Calculated properties

Formula, Symmetry, Case, Functional, Remark, Result
Al2 Cu1, I4/mcm, "substrate-free layer, 0.75 nm thick, parallel to the (101) plane, 12 atomic layers, both faces Al-terminated and cut 0.34 Å above the next Cu layer", r²SCAN, -, separation of atomic planes 1 and 2 from the top after relaxation 0.259 Å; separation of atomic planes 2 and 3 from the top after relaxation 0.435 Å; separation of atomic planes 3 and 4 from the top after relaxation 1.132 Å
Cu, Fm-3m, "substrate-free layer, 2.32 nm thick, parallel to the (100) plane, 13 atomic layers", r²SCAN, -, separation of atomic planes 1 and 2 from the top after relaxation 1.735 Å; separation of atomic planes 2 and 3 from the top after relaxation 1.798 Å; separation of atomic planes 3 and 4 from the top after relaxation 1.793 Å
Ir, Fm-3m, "substrate-free layer, 1.16 nm thick, parallel to the (100) plane, 6 atomic layers, with 6.7 O atoms/nm² adsorbed in an ordered layer on the top face", r²SCAN, -, separation of atomic planes 1 and 2 from the top after relaxation 1.899 Å; separation of atomic planes 2 and 3 from the top after relaxation 1.923 Å; separation of atomic planes 3 and 4 from the top after relaxation 1.936 Å
Ag, Fm-3m, "free-standing 4.03 nm thick (111) film, 17 atomic layers", r²SCAN, -, separation of atomic planes 1 and 2 from the top after relaxation 2.355 Å; separation of atomic planes 2 and 3 from the top after relaxation 2.350 Å; separation of atomic planes 3 and 4 from the top after relaxation 2.352 Å
Pt, Fm-3m, "substrate-free layer, 3.05 nm thick, parallel to the (110) plane, 22 atomic layers", PBEsol, -, separation of atomic planes 1 and 2 from the top after relaxation 1.171 Å; separation of atomic planes 2 and 3 from the top after relaxation 1.497 Å; separation of atomic planes 3 and 4 from the top after relaxation 1.354 Å
Ru, P63/mmc, "substrate-free layer, 1.71 nm thick, parallel to the (0001) plane, 8 atomic layers, with 7.9 O atoms/nm² adsorbed in an ordered layer on the top face", r²SCAN, -, separation of atomic planes 1 and 2 from the top after relaxation 2.119 Å; separation of atomic planes 2 and 3 from the top after relaxation 2.152 Å; separation of atomic planes 3 and 4 from the top after relaxation 2.132 Å
Rh, Fm-3m, "free-standing 0.66 nm thick (111) film, 3 atomic layers, with 8 N atoms/nm² adsorbed in an ordered layer on the top face", r²SCAN, "magnetic here, unlike the bulk, perhaps spuriously; the adsorbed layer is unstable against desorbing as molecules", separation of atomic planes 1 and 2 from the top after relaxation 2.258 Å; separation of atomic planes 2 and 3 from the top after relaxation 2.146 Å
Al, Fm-3m, "substrate-free layer, 0.69 nm thick, parallel to the (111) plane, 3 atomic layers", r²SCAN, -, separation of atomic planes 1 and 2 from the top after relaxation 2.287 Å; separation of atomic planes 2 and 3 from the top after relaxation 2.287 Å
Co1 Si2, Fm-3m, "substrate-free layer, 1.23 nm thick, parallel to the (111) plane, 12 atomic layers, both faces Si-terminated and cut 0.77 Å above the next Co layer, with 8.2 Cl atoms/nm² adsorbed in an ordered layer on the top face", r²SCAN, -, separation of atomic planes 1 and 2 from the top after relaxation 0.731 Å; separation of atomic planes 2 and 3 from the top after relaxation 0.569 Å; separation of atomic planes 3 and 4 from the top after relaxation 1.664 Å
Al3 Sc1, Pm-3m, "substrate-free layer, 1.18 nm thick, parallel to the (111) plane, 5 atomic layers", r²SCAN, -, separation of atomic planes 1 and 2 from the top after relaxation 2.419 Å; separation of atomic planes 2 and 3 from the top after relaxation 2.381 Å; separation of atomic planes 3 and 4 from the top after relaxation 2.381 Å
RuSi, Pm-3m, "free-standing 1.77 nm thick (111) film, 21 atomic layers, both faces Si-terminated", r²SCAN, -, separation of atomic planes 1 and 2 from the top after relaxation 0.833 Å; separation of atomic planes 2 and 3 from the top after relaxation 0.545 Å; separation of atomic planes 3 and 4 from the top after relaxation 1.109 Å
Si2 Ti1, Fddd, "substrate-free layer, 1.07 nm thick, parallel to the (001) plane, with a the shortest axis and c the longest, 5 atomic layers", r²SCAN, "magnetic here, unlike the bulk, perhaps spuriously", separation of atomic planes 1 and 2 from the top after relaxation 2.116 Å; separation of atomic planes 2 and 3 from the top after relaxation 2.137 Å; separation of atomic planes 3 and 4 from the top after relaxation 2.137 Å
Si2 W1, I4/mmm, "substrate-free layer, 1.82 nm thick, parallel to the (110) plane, 8 atomic layers", r²SCAN, -, separation of atomic planes 1 and 2 from the top after relaxation 2.248 Å; separation of atomic planes 2 and 3 from the top after relaxation 2.276 Å; separation of atomic planes 3 and 4 from the top after relaxation 2.272 Å
MoSi2, I4/mmm, "free-standing 0.59 nm thick (101) film, 6 atomic layers, both faces Si-terminated and cut 0.99 Å above the next Mo layer, with 7.4 H atoms/nm² adsorbed in an ordered layer on the top face", r²SCAN, -, separation of atomic planes 1 and 2 from the top after relaxation 0.770 Å; separation of atomic planes 2 and 3 from the top after relaxation 1.013 Å; separation of atomic planes 3 and 4 from the top after relaxation 0.977 Å
TaAs, I41md, "free-standing 1.76 nm thick (001) film, 12 atomic layers, unlike faces with the top one Ta-terminated", r²SCAN, "magnetic here, unlike the bulk, perhaps spuriously", separation of atomic planes 1 and 2 from the top after relaxation 0.747 Å; separation of atomic planes 2 and 3 from the top after relaxation 1.996 Å; separation of atomic planes 3 and 4 from the top after relaxation 0.978 Å
Al1 Rh1, Pm-3m, "substrate-free layer, 1.05 nm thick, parallel to the (110) plane, 5 atomic layers, with 8 F atoms/nm² adsorbed in an ordered layer on the top face", r²SCAN, -, separation of atomic planes 1 and 2 from the top after relaxation 2.154 Å; separation of atomic planes 2 and 3 from the top after relaxation 2.083 Å; separation of atomic planes 3 and 4 from the top after relaxation 2.106 Å
N1 Ta1, P-6m2, "substrate-free layer, 0.51 nm thick, parallel to the (10-10) plane, 4 atomic layers, unlike faces with the top one Ta-terminated", r²SCAN, -, separation of atomic planes 1 and 2 from the top after relaxation 0.866 Å; separation of atomic planes 2 and 3 from the top after relaxation 1.728 Å; separation of atomic planes 3 and 4 from the top after relaxation 0.622 Å
Al1 Ru1, Pm-3m, "substrate-free layer, 0.78 nm thick, parallel to the (111) plane, 9 atomic layers, both faces Al-terminated, with 6.5 H atoms/nm² adsorbed in an ordered layer on the top face", r²SCAN, -, separation of atomic planes 1 and 2 from the top after relaxation 0.676 Å; separation of atomic planes 2 and 3 from the top after relaxation 0.980 Å; separation of atomic planes 3 and 4 from the top after relaxation 0.847 Å
Ni1 Si1, Pnma, "substrate-free layer, 0.67 nm thick, parallel to the (010) plane, 4 atomic layers", r²SCAN, -, separation of atomic planes 1 and 2 from the top after relaxation 1.564 Å; separation of atomic planes 2 and 3 from the top after relaxation 1.677 Å; separation of atomic planes 3 and 4 from the top after relaxation 1.564 Å
P1 Ta1, I41md, "substrate-free layer, 1.16 nm thick, parallel to the (100) plane, 7 atomic layers", r²SCAN, "magnetic here, unlike the bulk, perhaps spuriously", separation of atomic planes 1 and 2 from the top after relaxation 1.585 Å; separation of atomic planes 2 and 3 from the top after relaxation 1.692 Å; separation of atomic planes 3 and 4 from the top after relaxation 1.667 Å
Mo1 P1, P-6m2, "substrate-free layer, 0.8 nm thick, parallel to the (0001) plane, 5 atomic layers, both faces Mo-terminated, with 5.5 O atoms/nm² adsorbed in an ordered layer on the top face", r²SCAN, -, separation of atomic planes 1 and 2 from the top after relaxation 1.505 Å; separation of atomic planes 2 and 3 from the top after relaxation 1.634 Å; separation of atomic planes 3 and 4 from the top after relaxation 1.666 Å
TiN, Fm-3m, "free-standing 2.99 nm thick (110) film, 20 atomic layers", r²SCAN, -, separation of atomic planes 1 and 2 from the top after relaxation 1.336 Å; separation of atomic planes 2 and 3 from the top after relaxation 1.558 Å; separation of atomic planes 3 and 4 from the top after relaxation 1.513 Å
C1 W1, P-6m2, "substrate-free layer, 2.98 nm thick, parallel to the (0001) plane, 21 atomic layers, both faces W-terminated", r²SCAN, -, separation of atomic planes 1 and 2 from the top after relaxation 1.355 Å; separation of atomic planes 2 and 3 from the top after relaxation 1.447 Å; separation of atomic planes 3 and 4 from the top after relaxation 1.410 Å
Si2 Ta1, P6222, "substrate-free layer, 0.44 nm thick, parallel to the (0001) plane, 2 atomic layers", r²SCAN, -, separation of atomic planes 1 and 2 from the top after relaxation 2.165 Å